First-principles data

formula & symmetry & case & theory & remark & result \\
\hline
[MoF(OH)2(H2O)3] species in an aqueous medium & - & octahedral, quartet & B3LYP-D4/C-PCM with no outer waters & - & length of the O–H bond to the most positive H atom 0.972 Å; zero-point energy correction 261.4 kJ mol⁻¹; coordination number of the Mo center 6 \\
SiHN(CH3)2 adsorbed on Si-terminated ZrSi2(021) (axes c < a < b) & - & - & r²SCAN+rVV10//rev-vdW-DF2 & the same calculation in rev-vdW-DF2 missed its lab check & formation energy relative to CH4(g), NH3(g), SiH4(g) and H2(g) 0.65 eV \\
5-layer stack of WSe2 in AbA BcB CbC AcA CbC stacking & - & sites lettered from the bottom, anions in capitals & HSE06-D3(BJ) on r²SCAN+rVV10 geometries & not checked against measurements & ΔV (top vacuum − bottom vacuum) -44.3 mV; 2D electric polarization along the upward surface normal -0.392 pC/m \\
gaseous tBu & - & name: tert-butyl radical & binary-encounter-Bethe (BEB) theory on Hartree-Fock orbitals with an ωB97M-V threshold & not checked against measurements & total electron ionization cross section at 8 eV 0.145 Å²; total electron ionization cross section at 10 eV 0.436 Å²; total electron ionization cross section at 12 eV 0.681 Å²; total electron ionization cross section at 15 eV 1.36 Å²; total electron ionization cross section at 20 eV 3.73 Å²; total electron ionization cross section at 30 eV 7.35 Å² \\
SrTiO3 perovskite & - & (110) film at -3% biaxial strain, space group Imm2 & HSE06 on r²SCAN+rVV10 geometries & not checked against measurements & calculated energy band gap 3.52 eV \\
O-covered TiN(111) (1 ML O in the sites the next N layer would occupy), 1/3 of the O carrying H & - & tricarbonyl(trimethylenemethane)ruthenium adsorbed on a full inhibitor layer of trimethoxy(propyl)silane (bound by Si(nPr)(OMe)3 + H* → SiC5H13O2* + CH4O; 1.8 per nm²), 1.62 nm² cell, gas at 10 Pa & transition-state theory on rev-vdW-DF2//r²SCAN+rVV10 & not checked against measurements; with estimated vibrations & log10 of the equilibrium fractional coverage by the intact molecule at 250 °C, ignoring reactions -9.7 \\
aqueous oxidation of the Si-Si bond of Si(OSiH3)2(SiH3)-SiH3 (a cluster model of silicon under its native oxide) by HO2⁻ & - & 3 further explicit waters, etchant at 1 mol/L, multistep oxidation & ωB97M-V/SMD//B3LYP-D4 & this method missed its lab check; no saddle was found, so a constrained structure stands in for it & Gibbs free energy of the first transition state (Si-O bond formation) relative to the separated reactants at 25 °C 23.5 kJ mol⁻¹ \\
free-standing ZrO2 slab (parent phase: tetragonal P42/nmc, orientation: (112), cation layers: 8) & - & indexed on a 3.6 × 3.6 × 5.2 Å cell, with 1 × (3 O replaced by 2 N) on each face per 37 Å² cell & r²SCAN on r²SCAN+rVV10 geometries & not checked against measurements & ΔE_bulk of the parent phase relative to the m-phase (P21/c) 79.8 meV per cation \\
substitutional Ru at a lattice site 0.7 Å below the stepped Rh(211) surface & - & - & r²SCAN+rVV10 on rescaled rev-vdW-DF2 geometries & the same calculation in rev-vdW-DF2 missed its lab check on pure metals; the slab may have a lower magnetic state & reaction energy ΔE for host + Ru(s) → Ru-substituted host + Rh(s) 0.24 eV; energy of segregation from the corresponding site 4.5 Å deep to this site (negative if favorable) 0.18 eV \\
h-BN & P63/mmc & substitutional F impurity at the N site (F_{N}) & r²SCAN+rVV10 with HSE06 band edges & - & most positive stable charge state 2 e; lowest stable charge state -1 e \\
reaction Ru(cyclo[C(CH2CH3)CCHCHCH])(dmpd)* → Ru(dmpd)* + cyclo[C(CH2CH3)CCHCHCH]* on Ru(10-15) & - & dmpd: 2,4-dimethylpentadienyl & harmonic transition-state theory on optB88-vdW//rev-vdW-DF2 & the same calculation in rev-vdW-DF2 missed its lab check on barriers & log10 k_fwd (s⁻¹) at 200 °C 4.8; log10 k_fwd (s⁻¹) at 300 °C 6.3; log10 k_fwd (s⁻¹) at 400 °C 7.4; log10(k_rev/s⁻¹) at 300 °C, per site at unit coverages 2.2 \\
GaN in the flat-layer P6_3/mmc-type hexagonal structure (planarity imposed), 50% of cation sites occupied by Sc & - & clamped to the wurtzite phase's (0001) plane at +2% biaxial strain, one quasi-random Ga24Sc24N48 cell & DFT-LDA & not checked against measurements & relative energy with respect to the wurtzite film 68.2 meV per formula unit \\
W(110), with half a layer of O in threefold hollows (2×1) & - & recoil ejection of O from the surface, kick along the outward normal to the O atom, which has 3 O-W bonds to the surface and is outermost, 1.13 nm² cell at 0 K & RPBE on r²SCAN geometries & the same calculation in r2SCAN missed its lab check on differences between elements' cohesive energies & vertical dissociation energy for removing a neutral oxygen atom at fixed geometry 6.83 eV \\
ferroelectric orthorhombic HfO2 & - & H interstitial adjacent to the H interstitial (H_{i}–H_{i}), charge +1, spin 1/2, about C1 symmetry & PBEsol on HSE06 geometries & this charge is never the stable one; the electron may be partly the host's own & spin population summed over all H atoms 0.25 electrons; spin population summed over all Hf atoms 0.42 electrons; spin population summed over all O atoms 0.33 electrons \\
C & Fd-3m & In on C's site next to a vacancy of C, in the lowest form on its migration path & HSE & the same calculation in r2SCAN missed its lab check & charge-state +1 relaxation volume, Fermi level pinned to the valence band edge 9.0 Å^3; relaxation volume ΔV_rel of the +1 charge state, Fermi energy at the conduction band edge 9.9 Å^3 \\
RhBr(CO)⁻ + CO channel of dissociative attachment to RhBr(CO)2 in the gas phase & - & - & PBE0-D3(BJ)//ωB97X-D3(BJ) & not checked against measurements & minimum energy thermochemically required for the reaction at 0 K -0.80 eV \\
NiCl2 (10-14) surface & - & reaction Ni* + PF3(g) → Ni(PF3)* at a top Ni atom (originally bonded to 5 Cl), 1.44 nm² cell & RPBE//r²SCAN+rVV10 & not checked against measurements & reaction energy of ligand uptake -0.14 eV \\
amorphous In-Zn-O with In:Zn = 1:1 & - & O atom (bonded to 1 In and 3 Zn; 2.95 Å from the defect) at an O vacancy (charge 0; the missing O was bonded to 1 In and 3 Zn; nearest metals In at 1.7 Å, Zn at 1.7 Å, Zn at 1.7 Å, Zn at 2.6 Å and Zn at 3.3 Å) & LAK on r²SCAN geometries & such values missed their lab check; a learned potential made the glass; the sign means little, as η is near 1 & ¹⁷O C_Q 2.90 MHz \\
Ru substituting for one Si atom at a depth of 4.9 Å in Ni/Si-terminated NiSi(111) & - & axes b < a < c & rev-vdW-DF2 & - & signed vertical distance of Ru above the clean slab's top atoms -4.49 Å; off-site displacement of Ru 0.53 Å; closest ruthenium–silicon contact distance 2.44 Å; closest ruthenium–nickel contact distance 2.47 Å; Bader charge on Ru -0.26 e; largest shift in a host atom's position 0.65 Å \\
HfO2 (polar orthorhombic Pca2₁) doped with Ba on 3.12% of the cation sublattice and charge-balanced by vacancies on 1.56% of O sites & - & (001) film at -1% biaxial strain, one quasi-random Hf31BaO63 cell, uniform polarization reversal with the polar and spacer layers swapping roles & r²SCAN+rVV10 & this method missed its lab check; real films switch at far lower fields & forward-switching intrinsic Ec, from the steepest gradient of the energy–polarization path 16.8 MV/cm; backward intrinsic coercive field (maximum-slope estimate from the switching path) 14.8 MV/cm \\
amorphous Ta2O5 with 4.7 OH per 100 Å² of surface & - & reaction O-H* + HfCp2Cl2 → O-Hf(C5H5)2Cl* + HCl (HfCp2Cl2 = dichlorobis(cyclopentadienyl)hafnium), 1.27 nm² cell, gas at 10 Pa & transition-state theory on optB88-vdW//r²SCAN+rVV10 & not checked against measurements; one patch of a glass that a learned potential made; the slab has a lower form; with estimated vibrations & common logarithm of k_des in s⁻¹ for the volatile product at 250 °C 12.8 \\
amorphous InGaZnO4 cooled from the melt at 270 K/ps & - & O atom (neighbours Zn at 1.92 Å (which has 4 O), Zn at 1.97 Å (5 O), Zn at 2.07 Å (5 O), In at 2.13 Å (5 O); 2.47 Å from the defect) at interstitial H (charge 0; as H on metal; nearest metals Zn at 1.8 Å, Ga at 2.0 Å, Zn at 2.7 Å, In at 3.1 Å and Ga at 3.1 Å) & LAK on r²SCAN geometries & a learned potential made the glass; the structure isn't a minimum in HSE06; this form is never the stable one in HSE06 & ¹⁷O isotropic hyperfine coupling constant -27.8 MHz; smallest-magnitude principal value of the ¹⁷O hyperfine tensor -13.2 MHz; ¹⁷O hyperfine principal value (intermediate in magnitude) -13.7 MHz; ¹⁷O hyperfine principal value (largest in magnitude) -56.4 MHz \\
a-InGaZnO (In:Ga:Zn = 2:1:2) & - & O atom (bonded to 2 In, 1 Ga and 1 Zn at 1.93 to 2.14 Å), defect-free, quenched sample 1 & r²SCAN & such values missed their lab check; a learned potential made the glass & ¹⁷O C_Q -1.79 MHz; asymmetry parameter of the nuclear quadrupole interaction 0.44 \\
a-InGaZnO (In:Ga:Zn = 3:1:2) & - & O atom (bonded to 3 Ga at 1.87 to 1.89 Å), defect-free, quenched sample 7 & LAK on r²SCAN geometries & such values missed their lab check; a learned potential made the glass & ¹⁷O C_Q 4.91 MHz \\
Au(111) whose terrace holds 5.2 Cl atoms per nm² & - & etch step *AuCl2 + *Cl → AuCl3(g) (the Au is an adatom, and takes Cl from the terrace), 1.16 nm² cell & r²SCAN+rVV10 & the saddle may be that of another motion & change in zero-point energy from initial state to transition state -0.01 eV \\
electron-induced cleavage of a free W(CO)5(OH2) molecule into neutral W(CO)5, the H2O⁺ fragment ion and 2 outgoing electrons & - & - & ωB97M-V//ωB97X-D3(BJ) & not checked against measurements & minimum energy thermochemically required for the reaction at 0 K 13.37 eV \\
the gas-phase reaction V(SiMe3)4 → V(SiMe3)3 + SiMe3 & - & - & a collision-limit estimate on PBE0-D3(BJ) & not checked against measurements & upper bound on log10(k∞/s⁻¹) at 200 °C 1.1; upper bound on log10(k∞/s⁻¹) at 300 °C 4.3; upper bound on log10(k∞/s⁻¹) at 400 °C 6.5 \\
individual Mo atom on a free-standing 1H-WS2 monolayer in which O occupies one S site of the upper S plane & - & - & HSE06+rVV10 on r²SCAN+rVV10 geometries & not checked against measurements; from below, a trap on the path costs more to leave; assumes that the spin changes freely & activation energy for passing through the sheet from above, starting from the landing site 3.23 eV; penetration barrier from below, relative to the landing site 2.87 eV \\
the reaction TiHBr3* → TiBr3* + H* on Al-terminated Al3Ti(110) & - & - & harmonic transition-state theory on r²SCAN+rVV10//rev-vdW-DF2 & the same calculation in rev-vdW-DF2 missed its lab check on barriers; may include the slab's own magnetism & log10 k_fwd (s⁻¹) at 200 °C 6.9; log10 k_fwd (s⁻¹) at 300 °C 8.1; log10 k_fwd (s⁻¹) at 400 °C 8.9 \\
gas-phase ion-pair formation e⁻ + HfCl2(NEtMe) → HfCl2⁻ + NEtMe⁺ (rearranged) + e⁻ & - & - & B2GP-PLYP-D3(BJ)//ωB97X-D3(BJ) & not checked against measurements & minimum energy thermochemically required for the reaction at 0 K 8.01 eV \\
the gas-phase ion-pair formation e⁻ + AlH(NiPr2) → AlH⁻ + NiPr2⁺ (rearranged) + e⁻ & - & - & r²SCAN-D4//ωB97X-D3(BJ) & not checked against measurements & minimum energy thermochemically required for the reaction at 0 K 7.38 eV \\
cubic Ir & Fm-3m & He–vacancy complex, He next to 12 Ir & PBEsol on rescaled r²SCAN geometries & not checked against measurements & ZPE-uncorrected E_bind(He_i–vacancy) with attraction taken as positive 5.02 eV; trapping energy of interstitial helium at the vacancy (positive if trapping is favourable, including r2SCAN zero-point energy) 5.03 eV \\